formula	space group	case	method	result
LiIrBi2O6	R3	-1.2% biaxial strain in the (11-20) plane	r²SCAN	lowest optical phonon frequency at Γ (imaginary shown as negative) 91.48 cm-1
iron aluminum silicide Fe2AlSi	P4/mmm	-3.6% biaxial strain in the (100) plane, other dimensions held	LDA	lowest optical phonon frequency at Γ (imaginary shown as negative) 253.1 cm-1
hafnium tin sulfide Hf2SnS6	P-3m1	-	r2SCAN+D3(BJ)	lowest optical phonon frequency at Γ (imaginary shown as negative) 19.45 cm-1
Y6AlGaN2	Fm-3m	-	HISS	lowest optical phonon frequency at Γ (imaginary shown as negative) 50.64 cm-1
zinc hafnium titanium nitride Zn3HfTi2N6	C2/m	-	HSE	lowest optical phonon frequency at Γ (imaginary shown as negative) -108.5 cm-1
WPdPt intermetallic	Cmcm	+3.6% biaxial strain in the (100) plane	HSE	lowest optical phonon frequency at Γ (imaginary shown as negative) 69.64 cm-1
zinc zirconium nitride ZnZrN2	I-42d	-	GGA-PBEsol	lowest optical phonon frequency at Γ (imaginary shown as negative) 143.2 cm-1; orientation-averaged phonon thermal conductivity at 300 K 18.73 W m⁻¹ K⁻¹; κph(300 K) perpendicular to the c axis 18.26 W m⁻¹ K⁻¹; lattice thermal conductivity κL along c at 300 K 19.66 W m⁻¹ K⁻¹; orientation-averaged phonon thermal conductivity at 300 K for isotopically pure material 19.80 W m⁻¹ K⁻¹
Ba4N2HCl	R-3m	on the lattice of Sr4N2HCl	PET-MAD-S 1.6 (machine-learned potential)	lowest optical phonon frequency at Γ (imaginary shown as negative) 45.97 cm-1
GaAlPSb	R3m	-	GGA-PBEsol	lowest optical phonon frequency at Γ (imaginary shown as negative) 66.86 cm-1; orientation-averaged phonon thermal conductivity at 300 K 26.65 W m⁻¹ K⁻¹; κph(300 K) perpendicular to the c axis 29.02 W m⁻¹ K⁻¹; lattice thermal conductivity κL along c at 300 K 21.89 W m⁻¹ K⁻¹; orientation-averaged phonon thermal conductivity at 300 K for isotopically pure material 27.14 W m⁻¹ K⁻¹
iron aluminum vanadium silicide Fe6Al3VSi2	Cmmm	-0.8% uniaxial strain along [001]	PET-OMat-S (machine-learned potential)	lowest optical phonon frequency at Γ (imaginary shown as negative) 180.8 cm-1
potassium magnesium arsenide KMg4As3	R-3m	-	GGA-PBEsol	lowest optical phonon frequency at Γ (imaginary shown as negative) 66.79 cm-1
Ta2Nb2CN	P3m1	+1% biaxial strain in the (11-20) plane	r²SCAN	lowest optical phonon frequency at Γ (imaginary shown as negative) 69.10 cm-1